Computed values

Al on Zr's site next to Si on Hf's site in HfZrO4 (Pc) (polar orthorhombic phase, Hf and Zr in alternate (001) planes, charge 0, spin 1/2, about C1 symmetry, nucleus: Zr with 7 O at 2.03 to 2.33 Å, 3.58 Å from the atom with the most spin) was studied in PBEsol on HSE06 geometries (remark: a lower, rearranged state exists; the isotropic part is numerically unsure by about 3 MHz; the isotropic part lacks core polarization), where its ⁹¹Zr isotropic hyperfine coupling constant equals 3.89 MHz.

Within DFT-HSE06, the La–vacancy complex ($\mathrm{La_{Zr}}$–$\mathrm{Vac_{O}}$) in baddeleyite (ZrO$_2$) (charge 0, spin 1/2, on the O site with 3 Zr at a mean 2.09 Å, about C1 symmetry, nucleus: Zr with 6 O at 2.07 to 2.17 Å, 3.6 Å from the atom with the most spin) (remark: hardly checked against measurements for such a metal; much of the isotropic part may be the PAW potential's error; the isotropic part is numerically unsure by about 3 MHz; the orbital term is left out, and may be large; the isotropic part lacks core polarization) is found to have a ⁹¹Zr isotropic hyperfine coupling constant of -84.3 MHz.